N solute at the Σ13 (510)/[001] symmetrical tilt grain boundary of bcc Mo, energetically preferred site, 0.76 nm² of boundary area per solute atom | DFT (r2SCAN) | shortest N-Mo distance from the solute: 2.04 Å | Bader charge on the N solute atom: -1.56 e | Voronoi atomic volume of segregated N: 9.7 Å^3
N at the coincidence interface of Mo(110) with N-terminated WC-type TaN(0001), most stable site, one solute atom per 1.05 nm², matched at 15:14 surface cells, rotated by 0.4°, TaN strained by 1.4% and -0.7% | DFT (r2SCAN) (remark: an idealized interface, with no sites tried inside the TaN) | shortest N-Mo distance from the solute: 2.06 Å | Bader charge on the N solute atom: -1.54 e | Voronoi atomic volume of segregated N: 9.4 Å^3